[PBEsol] ZnTe (space group P6422): a-axis length = 4.263 angstrom, c-axis length = 9.559 angstrom, ρ = 6.390 g/cm3, mean NN distance = 2.661 angstrom, shortest interatomic distance = 2.661 angstrom [measured: ZnTe (zincblende, F-43m): density 5.65 g/cm³ (300 K)]
[r2SCAN+rVV10] rhombohedral MnS (manganese monosulfide) (space group #166), V(S)⁰ center, 28 atoms per supercell: net μ_spin per cell = 0.000 μ_B, largest on-site spin moment = 4.287 μ_B
[HSE06@PBE] tetragonal ZrHfO4 (100) (space group #119), 4.0 Å thick: IP = 8.56 eV
[PBEsol] rock salt hafnium(IV) carbide, W(Hf) center, x_W = 6.25%: N(E) within ~0.4 eV of E_F = 0.188 states/eV per atom
[PBE] cubic SnSi7 (space group #215), Sb(Sn) center, sublattice concentration 1/4 (remark: doubtful): net μ_spin per cell = 0.491 μ_B, largest on-site spin moment = 0.006 μ_B
[PBE] rhombohedral ScAl5N6 (space group #146), C(N) center (site 4 of 4), sublattice concentration 1/12: calculated widest gap in the density of states around E_F = 3.017 eV, calculated energy of the lowest unoccupied state relative to the highest occupied state = 0.000 eV
[SevenNet-0 (machine-learned potential)] Y2HfO5 (space group Cmcm): E_form = -3.59 eV/atom
[rev-vdW-DF2] GeSb2Se2Te2 (space group R3m), sheet, 1 layer (remark: doubtful): IP = 4.84 eV
[PET-OMat-S (machine-learned potential)] tetragonal Pb2Sn2TeSe3 (space group #139) (remark: doubtful: the cell and its end members may not have kept one structure): enthalpy of mixing ΔH_mix from the P4/mmm end members PbSnTe2 and PbSnSe2 = 22.54 meV per atom
[PBE] BaSrTi2O6 (space group P4mm), Zr substituting for Ti (6-fold site), 1 in 6: a-axis length = 4.000 angstrom, c-axis length = 8.183 angstrom, average distance from the dopant site to its 6 nearest neighbors = 2.090 angstrom, ΔV_atom/V_atom = 2.249 %
[PBE] trigonal GeCSi2O8 (space group #143): volume per atom = 14.1 Å³/atom
[revPBE] hexagonal In2GaAlO6 (space group #187), H(i)⁰ center, 30-atom cell, chemical potentials of the pure elements (remark: doubtful: it includes the strain energy of another functional's geometry): defect formation energy = 2.03 eV
[PBE] cubic Li3TlTe3 (space group #221), Sn(Tl) center, sublattice concentration 1/8 (remark: doubtful): N(E) within ~0.4 eV of E_F = 0.373 states/eV per atom
[r2SCAN] wolframite-type ScTaO4 (space group P2/c), Ca substituting for Sc, 1 in 4: ΔE_sub = 4.32 eV
[PBE] monoclinic Sc4InAl3N8 (space group #12), H(i)⁰ center, 48 atoms per supercell: maximum host-atom displacement = 0.248 angstrom
[HSE06@PBE] BaSrF4 (space group Pmn21), (100) surface, 4.0 Å film: IP = 9.55 eV